compound & functional & remark & result \\
\hline
gas-phase oxidative addition MoCp2 + H2O → MoHCp2(OH) & ωB97M-V//ωB97X-D3(BJ) & this method missed its lab check on activation energies & activation enthalpy at 298 K (from separated reactants, singlet path) 59.0 kJ/mol \\
gas-phase reaction Ti(N(CH3)2)3Cp → Ti(CH3NCH2)(N(CH3)2)Cp + HN(CH3)2 & CCSD(T)//PBE0-D3(BJ) & the same calculation in ωB97M-V missed its lab check on main-group barriers; the saddle lies below the separated products & activation enthalpy at 298 K (one step) 120.0 kJ/mol \\
gas-phase reaction WCl5 + NH3 → WCl4(NH2) + HCl & ωB97M-V//PBE0-D3(BJ) & not checked against measurements; spin-orbit coupling is treated only roughly; the barrier from the reactants' complex may be much higher & activation enthalpy at 298 K (one step, from separated reactants) 15.2 kJ/mol; Gibbs energy of activation at 298 K and 1 bar (one step, from separated reactants) 59 kJ/mol; Gibbs energy of activation at 500 K and 1 bar (one step, from separated reactants) 90 kJ/mol; Gibbs energy of activation at 700 K and 1 bar (one step, from separated reactants) 119 kJ/mol \\
gas-phase reaction Ti(iBu)4 → TiH(iBu)3 + Me2C=CH2 & ωB97M-V & not checked against measurements; the saddle lies below the separated products & activation enthalpy at 298 K (one step) 108.9 kJ/mol; Gibbs energy of activation at 298 K and 1 bar (one step) 118 kJ/mol; Gibbs energy of activation at 500 K and 1 bar (one step) 121 kJ/mol; Gibbs energy of activation at 700 K and 1 bar (one step) 124 kJ/mol; activation entropy at 298 K and 1 bar (one step) -29 J/(mol K) \\